Q: What does a mean-field microkinetic model on r2SCAN+rVV10//rev-vdW-DF2 (worse than guessing on published processes) give for thermal ALD of IrAl on Al/Ir-terminated IrAl(110) from Ir(Me-amd)(CO)2, then Al(N(CH3)2)3, then H2 (doses: 10 Pa for 2 s then 100 Pa for 10 s then 100 Pa for 10 s, with 5 s purges, Me-amd: N,N'-dimethylacetamidinate) (remark: this model missed its lab check; growth from the precursor alone may be false; the precursor already loosens a ligand as it lands; the model has no sink for the precursor's carbon, so any that stays limits growth; unlimited, CVD-like growth from an endless supply of gas, off the film's composition, with solid C favoured)?
A: The net areal density of Al atoms added per cycle at 200 °C is 0.53 atoms/nm², the net areal density of Ir atoms added per cycle at 200 °C is 3.6 atoms/nm², the net areal density of Al atoms added per cycle at 300 °C is 11 atoms/nm², the net areal density of Ir atoms added per cycle at 300 °C is 300 atoms/nm², the net areal density of Al atoms added per cycle at 400 °C is 430 atoms/nm² and the net areal density of Ir atoms added per cycle at 400 °C is 3400 atoms/nm².

Q: What does r2SCAN ΔSCF on r2SCAN+rVV10 geometries give for a surface Hf atom (bonded to 6 O, and to Si of the adsorbate; 1.3 Å below the adsorbate-free surface's top heavy atom) beside reacted Si2H6 (split into SiH3 (on O) and SiH3 (on Hf)) on clean monoclinic HfO2(-111) slab (surface concentration Γ = 0.76 nm⁻²) (remark: its lab check passed, but had no case like this; its calibration, in a metal, may not carry over; other products may be lower; less sure for a transition metal in a compound)?
A: The Hf 4f7/2 XPS binding energy referred to the vacuum level of the surface before adsorption and calibrated to a single measured peak is 21.31 eV.

Task: estimate the rev-vdW-DF2 on r2SCAN+rVV10 geometries result for one K atom on free-standing monolayer 1H-MoS2 with one Mo vacancy (remark: not checked against measurements).
Answer: E_b for penetration through the sheet, from the landing site 2.62 eV

Task: estimate the HSE06 result for a Si atom (bonded to 1 O at 1.67 Å, 1 C at 1.86 Å and 2 Si at 2.31 to 2.33 Å; bonded to the added C; 0.7 Å into the Si from the Si/SiO2 interface at the channel's upper face) at a Si dangling bond (backed by two Si and one O) with added CH3 (charge 0; 0.2 Å into the amorphous SiO2 from the Si/SiO2 interface at the channel's upper face) in a stack of HfO2/SiO2 on Si(001) (remark: one small model of the interface).
Answer: IAO atomic charge of silicon in the electronic ground state 0.85 e

Q: What does ωB97X-D3(BJ) give for gaseous W(iPr)F5⁺ (doublet, in loosely held pieces, cation of: pentafluoro(isopropyl)tungsten) (remark: DFT may falsely share the charge between the ion's pieces)?
A: The energy of zero-point vibrations is 2.886 eV.

Task: estimate the r2SCAN result for an O atom (bonded to 3 Ga and 1 Zn; 3.33 Å from the defect) at an O vacancy (charge 0; the missing O was bonded to 1 In and 3 Zn; nearest metals In at 1.4 Å, Zn at 1.7 Å, Zn at 2.1 Å, Zn at 2.4 Å and Ga at 3.7 Å) in a-InGaZnO4 model prepared by cooling at 270 K/ps (remark: such values missed their lab check; a learned potential made the glass).
Answer: ¹⁷O quadrupole coupling C_Q (eQV_zz/h) -3.03 MHz and η_Q 0.47

Q: What does r2SCAN-D4//ωB97X-D3(BJ) give for the gas-phase dissociative electron attachment e⁻ + HSO2 → S(O)H⁻ + O (remark: not checked against measurements)?
A: The 0 K thermochemical threshold energy is 2.93 eV.

Task: estimate the rev-vdW-DF2 result for NH2NH adsorbed on Ru(0001) precovered with 0.6 cymene per nm² (1.59 nm² cell, cymene: p-cymene).
Answer: shortest N-Ru distance (adsorbate N, surface Ru) 2.11 Å, r(N–H) within the adsorbate 1.03 Å and d(N–N) in the adsorbate 1.45 Å